formula; space group; system; functional; computed energy gap [eV]
InSnSb; F-43m; on the lattice of InSnBi; MS-B86bl; 0.00